{"compound": "hydroxyl-terminated wurtzite ZnO(0001) with bridging OH at a surface density of 5.6 nm⁻²", "system": "C atom (in C9H17N2Zr; bonded to H, 2 C and Zr; one of 5 alike) of the adsorbed product of the step O-H* + ZrCp(NMe2)3 → O-Zr(C5H5)(NMe2)2* + HNMe2, areal coverage of 0.92 per square nanometer", "method": "PBEsol ΔSCF on r²SCAN+rVV10 geometries", "remark": "its lab check passed, but had no case like this; the slab has an unscreened polarization field; the slab's own field lowers the top's lines by roughly 0.2 eV against the substrate's; the product may have lower forms", "C 1s BE (vs. E_vac of the adsorbate-free surface, one-point calibration to experiment) [eV]": 287.77}
{"compound": "monoclinic hafnium oxide", "space_group": "P2₁/c, No. 14", "system": "Sn_Hf–Oᵢ center, charge -1, spin 1/2, about C1 symmetry, nucleus: Hf with 7 O at 2.04 to 2.25 Å, 3.19 Å from the atom with the most spin", "method": "HSE06 hybrid DFT", "remark": "this charge is never the stable one; the isotropic part lacks core polarization", "isotropic hyperfine coupling constant of ¹⁷⁷Hf [MHz]": -10.6, "¹⁷⁷Hf anisotropic hyperfine parameter b (A∥ = a + 2b) [MHz]": -0.38}
{"compound": "elementary step CH₃CHCH₂NCH₃* → CH₃CHCHNCH₃* + H* on the Al/Cu-terminated θ-CuAl₂(101) surface", "method": "optB88-vdW//rev-vdW-DF2", "remark": "not checked against measurements; the surface itself rearranges", "ΔrE for separately adsorbed species [eV]": 0.15}
{"compound": "carbon on the oxygen site with added hydrogen near the interface of a-HfO₂ on a-InGaZnO₄", "system": "0.9 Å deep in a-InGaZnO₄, measured from interface 1", "method": "HSE06 hybrid DFT", "remark": "one site in one model", "spin-only total magnetic moment of the supercell, charge state +3 [Bohr magnetons]": 0.00}
{"compound": "CHOH* on Hf/N-terminated HfN(100)", "method": "optB88-vdW//rev-vdW-DF2", "remark": "the same calculation in rev-vdW-DF2 missed its lab check", "ΔEf (vs. CH₄(g), H₂O(g), H₂(g)) [eV]": 1.70}
{"compound": "gas-phase protolysis Cu(dmap)2 + HN(CH3)2 → Cu(N(CH3)2)(dmap) + Hdmap", "system": "Hdmap: 1-dimethylamino-2-propanol, dmap: 1-dimethylamino-2-propoxide", "method": "ωB97M-V//ωB97X-D3(BJ)", "remark": "this method missed its lab check on transition metals' reaction enthalpies", "ΔrH(298 K) [kJ mol⁻¹]": 100.0, "reaction free energy ΔG at 100 °C and 1 bar [kJ mol⁻¹]": 80.9, "reaction free energy ΔG at 200 °C and 1 bar [kJ mol⁻¹]": 76.3, "reaction free energy ΔG at 300 °C and 1 bar [kJ mol⁻¹]": 71.6, "reaction free energy ΔG at 400 °C and 1 bar [kJ mol⁻¹]": 67.1}
{"compound": "aluminum nitride", "system": "Li_Al–S_N center, charge +1, spin 1, about Cs symmetry, nucleus: Al with 4 N at 1.87 to 1.89 Å, 1.89 Å from the atom with the most spin, mean of 4 alike", "method": "r²SCAN on HSE06 geometries", "²⁷Al CQ [MHz]": -3.39, "atomic spin population (Voronoi partitioning) [electrons]": -0.004}
{"compound": "amorphous InGaZnO₄ surface model (OH coverage = 6.9 nm⁻²)", "system": "band of the bend of OH bonded to Ga and W (the 3rd highest in wavenumber of 3 such; one mode per cell) at the reacting site after the step O-WF5* + H2O → O-WF4(OH)* + HF (earlier: WF6 binds at O-H and loses F as HF), simulation cell of 1.2 nm²", "method": "r²SCAN+rVV10", "remark": "such values missed their lab check in r2SCAN+rVV10; one small patch, and a learned potential made the glass; the product may have lower forms", "ω_harm [cm⁻¹]": 513}
{"compound": "Si₃Ge (P-4m2) doped with indium to 3.8×10²⁰ cm⁻³ (3.12% of the germanium sites)", "system": "periodically doped ordered alloy, neutral impurities, r2SCAN cell parameters from before doping, excluding SOC", "method": "TASK on r²SCAN geometries", "remark": "not checked against measurements", "number of free holes contributed by each dopant atom": 1}
{"compound": "tetragonal Al₃Ru₂", "space_group": "I4/mmm, No. 139", "system": "Mo_Ru", "method": "r2SCAN meta-GGA", "remark": "not checked against measurements", "solution energy of Mo relative to bulk Mo and bulk Ru [eV]": 2.06}
{"compound": "−3.0% biaxially strained Si(001)-2×1 with H termination", "system": "neutral N atom on Si's site, simulation cell of area 2.22 nm²", "method": "r²SCAN+rVV10", "remark": "this method missed its lab check; includes a rearrangement of the surface", "segregation energy from the ninth atomic layer to the top atomic layer (negative if favourable) [eV]": -0.65, "E_seg(9→3, between dimer rows), negative if favourable [eV]": 0.26, "segregation energy from the ninth atomic layer to the third atomic layer (under a dimer row), negative if favorable [eV]": -0.58, "E_seg(9→4, between dimer rows), negative if favourable [eV]": 0.14, "E_seg from layer 9 to layer 4 under a dimer row, negative if favourable [eV]": -0.29, "E_seg(9→6), negative if favourable [eV]": 0.02}
{"compound": "homogeneous gas-phase protolytic reaction between HfF₄ and HBr producing HfBrF₃ and HF", "method": "transition-state theory with Eckart tunneling on CCSD(T)//ωB97X-D3(BJ)", "remark": "the same calculation in ωB97M-V missed its lab check on rates; its basis overbinds saddles with such heavy atoms, so the barrier is probably too low", "log10 of the high-pressure-limit rate constant (cm³ molecule⁻¹ s⁻¹) at 100 °C": -14.9, "log10 of the high-pressure-limit rate constant (cm³ molecule⁻¹ s⁻¹) at 200 °C": -14.4, "log10 of the high-pressure-limit rate constant (cm³ molecule⁻¹ s⁻¹) at 300 °C": -14.1, "log10 of the high-pressure-limit rate constant (cm³ molecule⁻¹ s⁻¹) at 400 °C": -13.9}
{"compound": "clean AlAs(001)-c(4×4)β", "system": "reaction AsH3(g) → AsH2* + H* (dissociative adsorption) at the two atoms of one dimer (bare As and bare As), the dimer is the middle one of its block, 1.28 nm² cell", "method": "r²SCAN+rVV10", "remark": "its k-points omit Γ, so the gap may be too wide", "highest occupied level of the slab relative to the vacuum level before the reaction [eV]": -5.33, "E_LUMO of the slab vs. vacuum (before the step) [eV]": -4.15}
{"compound": "hexagonal La2O3", "space_group": "P-3m1", "system": "Sb on La's site, charge -1, spin 1/2, about Cs symmetry, nucleus: La with 7 O at 2.33 to 2.79 Å, 3.93 Å from the atom with the most spin", "method": "PBEsol on HSE06 geometries", "remark": "this charge is never the stable one; the isotropic part lacks core polarization", "¹³⁹La Fermi contact hyperfine coupling [MHz]": 9.50, "anisotropic ¹³⁹La hyperfine coupling constant b (A∥ = a + 2b) [MHz]": 2.01}
{"compound": "Ge(111), with one H on each top Ge atom", "system": "reaction Ge-H* + TiCl4 → Ge-TiCl3* + HCl (ligand exchange on a hydrogen-ended surface), 1.25 nm² cell", "method": "transition-state theory on r²SCAN+rVV10", "remark": "not checked against measurements", "lg(r/s⁻¹) per free surface site, gas → TS, 1 Torr, 100 °C": -16.4, "lg(r/s⁻¹) per free surface site, gas → TS, 1 Torr, 200 °C": -12.6, "lg(r/s⁻¹) per free surface site, gas → TS, 1 Torr, 300 °C": -10.1, "lg(r/s⁻¹) per free surface site, gas → TS, 1 Torr, 400 °C": -8.3, "lg(k/s⁻¹), adsorbed state → TS, at 100 °C": -8.8, "lg(k/s⁻¹), adsorbed state → TS, at 200 °C": -4.3}
{"compound": "amorphous InZnO_x (In/Zn = 1/2)", "system": "In atom (bonded to 5 O at 2.08 to 2.18 Å), quenched structure 6, no defects", "method": "LAK on r²SCAN geometries", "remark": "such values missed their lab check, which had only other elements; a learned potential made the glass", "quadrupole coupling constant C_Q of ¹¹⁵In [MHz]": 152}
{"compound": "beta-Ga2O3", "space_group": "C2/m", "system": "Zr on Ga's site next to a vacancy of Ga, on the Ga site with 4 O neighbours at a mean 1.84 Å and the Ga site with 4 O neighbours at a mean 1.84 Å, net spin 2 μB at charge 0 and 1 μB at charge -1", "method": "HISS", "remark": "it has rearranged away from the named sites; one charge is never the lowest (negative U); the host also self-traps holes; such values missed their lab check", "full width at half maximum of the emission band at 0 K for hole capture at charge -1 [eV]": 0.59}
{"compound": "monoclinic zirconia", "space_group": "P2₁/c, No. 14", "system": "Ga_Zr–v_O center, charge +2, spin 1/2, on the O site with 3 Zr at a mean 2.09 Å, about C1 symmetry, nucleus: O with 3 Zr at 2.02 to 2.26 Å, 2.54 Å from the atom with the most spin", "method": "HSE06 hybrid DFT", "spin-up minus spin-down p occupation in the atom's PAW sphere [electrons]": 0.068}
{"compound": "amorphous InGaZn₄O₇ with an amorphous Al₂O₃ overlayer", "system": "O atom (bonded to 3 Al at 1.92 to 2.09 Å and 1 In at 2.04 Å; bonded to the added In; 1.9 Å into the amorphous Al2O3 from the interface) at In on Al's site (charge 0; 2.1 Å into the amorphous Al2O3 from the interface) in a stack", "method": "HSE06 hybrid DFT", "remark": "one small model of the interface", "ground-state O partial charge from intrinsic atomic orbitals [e]": -0.85}
{"compound": "otherwise clean Si(001)-2×1, with its top layer of Ge", "system": "reaction Ge2H5* → GeH2* + GeH3* (decomposition of an adsorbed fragment; the group's GeH3 moves to a surface Ge atom that is three or more bonds from its site, and its Ge atom bonds to a surface Ge atom that is bonded to its site) at the two atoms of one dimer (Ge-Ge2H5 and Ge-H), 2.36 nm² cell", "method": "r²SCAN+rVV10", "remark": "not checked against measurements; the reference surface relaxed to a lower form", "ΔE_rxn, product at the best site found [eV]": -0.40}
{"compound": "cubic silver", "space_group": "Fm3̄m, No. 225", "system": "under (111)[1̄1̄2] shear, all other stress components relaxed", "method": "r2SCAN meta-GGA", "stored elastic energy under 1.4% shear deformation [meV/atom]": 0.2, "stored elastic energy under 3.5% shear deformation [meV/atom]": 1.3, "stored elastic energy under 7% shear deformation [meV/atom]": 5.9, "stored elastic energy under 10.5% shear deformation [meV/atom]": 14.2}
{"compound": "the reaction CH3OH* → CH3O* + H* on Mo(110) precovered with 10.7 O per nm²", "system": "1.12 nm² cell", "method": "harmonic transition-state theory on optB88-vdW//rev-vdW-DF2", "remark": "the same calculation in rev-vdW-DF2 missed its lab check on clean surfaces' barriers; the layer has a lower arrangement that the search missed; any barrier to entering the layer is left out", "log10 γ (reaction probability per gas-phase collision with the surface, no blocking by the layer, 300 °C)": -0.2}
{"compound": "amorphous GaZnO_x (Ga/Zn = 5/1)", "system": "Ga atom (bonded to 4 O; 3.51 Å from the defect) at an O vacancy with one H 2.2 Å away (charge -1; as H on metal; the missing O was bonded to 2 Ga and 1 Zn; the metals nearest to the vacant site are Ga at 1.4 Å, Ga at 1.6 Å, Zn at 2.4 Å, Ga at 2.7 Å and Zn at 3.1 Å)", "method": "LAK on r²SCAN geometries", "remark": "such values missed their lab check; a learned potential made the glass; metals trap two of the electrons", "⁷¹Ga NMR quadrupolar coupling parameter C_Q [MHz]": 17.8}
{"compound": "coherent Si₀.₅Ge₀.₅/Si(001) heterostructure with Si₀.₅Ge₀.₅ strained to the substrate", "system": "Ge atom (bonded to 1 Si at 2.41 Å and 2 Ge at 2.46 to 2.53 Å; 2.0 Å from the defect's centre; 4.8 Å into the Si0.5Ge0.5 from the interface) at a Ge vacancy (charge -1; spin moment 1 μB; 3.5 Å into the Si0.5Ge0.5 from the interface) in a stack", "method": "r²SCAN ΔSCF on HSE06 geometries", "remark": "atoms' shifts narrowly missed their lab check; one small model of the interface; the mean of any spin-split line", "XPS binding-energy shift of Ge 2p from the same atom's defect-free value [eV]": -0.77}
{"compound": "amorphous multicomponent oxide with In, Ga and Zn cations in a mole ratio of 1:1:2", "system": "Ga atom (neighbours O at 1.77, 1.82 and 1.92 Å; nearest metal In at 2.65 Å; 3.15 Å from the defect) with the most spin in its sphere at an O vacancy holding one H (charge 0; as H on metal; the missing O was bonded to 1 In and 2 Zn; nearest metals Zn at 1.7 Å, Zn at 2.0 Å, In at 2.3 Å, Zn at 3.0 Å and Zn at 3.1 Å)", "method": "LAK on r²SCAN geometries", "remark": "a learned potential made the glass; this form is never the stable one in HSE06", "s-orbital spin population in the atom's PAW sphere [electrons]": 0.070, "on-site p spin magnetisation within the PAW radius [electrons]": 0.106, "d-projected spin population within the atomic PAW sphere [electrons]": 0.014}
{"compound": "amorphous GaZnO_x (Ga/Zn = 1/1)", "system": "O atom (bonded to 1 Ga and 3 Zn; 3.77 Å from the defect) at interstitial H (charge -1; as a hydroxyl; nearest metals Ga at 2.4 Å, Zn at 2.5 Å, Zn at 2.5 Å, Ga at 2.8 Å and Ga at 3.0 Å)", "method": "r2SCAN meta-GGA", "remark": "not checked against measurements; a learned potential made the glass; metals trap two of the electrons; without the cell's charged background, about 0.2 eV higher per unit of positive charge; with the core hole its sign may differ", "initial-state chemical shift of the O 1s binding energy from its mean in the defect-free film [eV]": 0.15, "O 1s BE shift (initial state only, same atom, defective minus pristine) [eV]": -0.37}
{"compound": "gallium nitride", "system": "Li_Ga–Si_Ga center, charge +1, spin 1, about C1 symmetry, nucleus: N with 3 Ga at 1.90 to 1.92 Å and 1 Li at 1.93 Å, 3.37 Å from the atom with the most spin", "method": "HSE06 hybrid DFT", "¹⁴N HFC principal value Aii (lowest in magnitude) [MHz]": 1.35, "nitrogen-14 hyperfine interaction tensor eigenvalue with the middle absolute value [MHz]": 2.08, "principal ¹⁴N hyperfine coupling constant of largest magnitude [MHz]": 7.01, "core spin-polarisation contribution to the ¹⁴N Fermi contact term [MHz]": -2.04}
{"compound": "surface reaction Mo(PF₃)₂* → Mo(PF₃)* + PF₃* on tetragonal MoSi₂(110) (Mo/Si termination)", "method": "rev-vdW-DF2", "remark": "this method puts whole depositions too far uphill; a ligand is bound by another atom than usual", "ΔrE for separately adsorbed species [eV]": -0.29}
{"compound": "H impurity at the Σ9 (114)[11̄0] symmetric tilt grain boundary in face-centered cubic Cu", "system": "solute concentration at the boundary of 1 atom/1.08 nm²", "method": "r2SCAN meta-GGA", "remark": "only its sign was checked against measurements", "Rice-Wang change in work of separation per solute atom, solute at its most stable site on either fracture surface (negative if embrittling) [eV]": -0.66, "change in ideal work of separation per area, solute in its most stable free-surface site on either side [J/m²]": -0.10}
{"compound": "zero-bias junction of FE Hf₀.₅Zr₀.₅O₂(001) (Pca2_1) with Ta-terminated TaN(111) on both sides", "system": "8 cation planes thick, ordered alloy, rock-salt TaN strained to fit the film, abrupt single-domain model, polarization counted from cubic fluorite, with 1/2 N added for each outermost cation at its top interface, at the bottom electrode", "method": "spin-polarized r²SCAN+rVV10 on geometries relaxed without spin", "remark": "the same calculation in r2SCAN+rVV10 missed its lab check; an electrode reconstructed; includes any change in the interface's bonding", "n-type SBH difference between polarization states (away from minus toward the electrode) [eV]": -0.80}
{"compound": "amorphous Si₄₄O₆₆ cell representing SiOₓ at x = 1.5", "system": "reaction Si-O + NH3 → Si-NH2 + H-O of one molecule with one Si-O bond, at one Si–O bond (1.64 Å) chosen for its low-lying transition state, where the attacked Si has 3 O and 1 Si neighbors and the leaving O has 2 Si neighbors and a bond angle of 141°", "method": "rev-vdW-DF2 on r²SCAN+rVV10 geometries", "remark": "barely checked against measurements; the glass is a bond-switching model; probably about 0.2 eV too low, to judge by coupled cluster on molecules", "relative TS energy ΔETS (w.r.t. the gas-phase reactant and guest-free glass) [eV]": 0.48, "E_act with respect to the molecule's most favorable state next to the bond [eV]": 0.97}
{"compound": "bare Ru(0001)", "system": "band of the rock of CH3 bonded to N (the 2nd highest in wavenumber of 3 such; one mode per cell) at the reacting site before the step NMe2* → MeN=CH2* + H* (earlier: NMe2 is adsorbed alone), 1.0 nm² cell", "method": "DFT (PBEsol)", "remark": "not checked against measurements", "integrated IR absorption intensity per cell, polarised along the surface normal [km/mol]": 0.0}